DFT results

InGaO3 (R3c), +3% biaxial strain in the (0001) plane, other dimensions held by PBEsol (remark: doubtful) → orientationally averaged effective hole mass (harmonic average) 1.712 m_0
Cd$_{5}$S$_{3}$Se$_{2}$ (R3m), -0.75% [0001] uniaxial strain by PBE+D4 → orientationally averaged effective hole mass (harmonic average) 0.274 m_0, strain energy per atom 0.303 meV/atom, uniaxial normal stress (compression negative) -0.444 GPa
RbSr$_{2}$AsI$_{2}$ (P$\bar{6}$m2) by rSCAN → orientationally averaged effective hole mass (harmonic average) 0.963 m_0
FeInO3 (R32) by PBE (remark: not the ground state; doubtful: the gap is so narrow that the bands may be inverted) → orientationally averaged effective hole mass (harmonic average) 1.701 m_0
ScBiTa2O4S4, sheet by PBEsol → orientationally averaged effective hole mass (harmonic average) 0.492 m_0
HgZn$_{3}$S$_{3}$Se (P3m1), +1% [1$\bar{1}$00] uniaxial strain by optB88-vdW → orientationally averaged effective hole mass (harmonic average) 0.362 m_0
cubic spinel CdIn$_{2}$O$_{4}$ by PBEsol (remark: doubtful) → orientationally averaged effective hole mass (harmonic average) 1.695 m_0
ScGa$_{2}$AlN$_{4}$ (Pm), +2% [010] uniaxial strain by revPBE (remark: doubtful) → orientationally averaged effective hole mass (harmonic average) 4.707 m_0
Mg2Zn3S5 (R3m) by PBE → orientationally averaged effective hole mass (harmonic average) 0.522 m_0
Lu3CuS3Te2 (P-62m), -3% biaxial strain in the (10-10) plane by PBE → orientationally averaged effective hole mass (harmonic average) 0.564 m_0, strain energy per atom 7.616 meV/atom, average of the two in-plane principal stresses (tension taken as positive) -1.054 GPa
CuGaSTe (I212121), -2.4% biaxial strain in the (010) plane, other dimensions held by PBE+D3(BJ) → orientationally averaged effective hole mass (harmonic average) 0.162 m_0, strain energy per atom 11.72 meV/atom, average of the two in-plane principal stresses (tension taken as positive) -3.830 GPa
CsPbI$_{3}$ (Pm$\bar{3}$m), using the CsPbBr$_{3}$ cell parameters by PBE+D3 → orientationally averaged effective hole mass (harmonic average) 0.034 m_0
InAl3P2As2 (P3m1) by optB88-vdW → orientationally averaged effective hole mass (harmonic average) 0.238 m_0
tetragonal K$_{2}$SnCl$_{6}$ by rSCAN (remark: doubtful) → orientationally averaged effective hole mass (harmonic average) 1.569 m_0
Mg$_{2}$CdZn$_{2}$O$_{5}$ (Imm2) by r2SCAN (remark: doubtful) → orientationally averaged effective hole mass (harmonic average) 0.969 m_0
La$_{2}$ScAlO$_{6}$ (P4/mmm) by optB86b-vdW → orientationally averaged effective hole mass (harmonic average) 0.760 m_0
K$_{4}$Cl$_{3}$Br (Pmmm), +1.2% biaxial strain parallel to (010) by LDA → orientationally averaged effective hole mass (harmonic average) 0.931 m_0, strain energy per atom 0.997 meV/atom, average of the two in-plane principal stresses (tension taken as positive) 0.575 GPa
Li$_{2}$NbSbO$_{6}$ (R3) by PBE (remark: doubtful) → orientationally averaged effective hole mass (harmonic average) 2.134 m_0
KAg3Li4S4 (P-43m) by MS2 → orientationally averaged effective hole mass (harmonic average) 0.544 m_0
weberite-type Y$_{3}$TaO$_{7}$ (C222$_{1}$) by PBE → orientationally averaged effective hole mass (harmonic average) 1.887 m_0
wurtzite CdTe (P6$_{3}$mc) by r2SCAN+D3(BJ) → orientationally averaged effective hole mass (harmonic average) 0.249 m_0 [lab value: CdTe (zincblende, F-43m): hole mass = 0.63 m_e (300 K)]
HfZrTi$_{2}$O$_{8}$ (Cm), strained +3.38% in shear between [010] and [100] by PBEsol (remark: doubtful) → orientationally averaged effective hole mass (harmonic average) 4.417 m_0
YTlO$_{3}$ (R32) by r2SCAN+D3(BJ) → orientationally averaged effective hole mass (harmonic average) 1.855 m_0, G$_{H}$ 43.87 GPa, Young's modulus (Voigt–Reuss–Hill average) 119.4 GPa, elastic stiffness coefficient c$_{11}$ 233.0 GPa, elastic stiffness coefficient c$_{12}$ 136.3 GPa
Mg$_{3}$Zn$_{2}$O$_{5}$ (C2/m) by PBEsol (remark: doubtful) → orientationally averaged effective hole mass (harmonic average) 0.965 m_0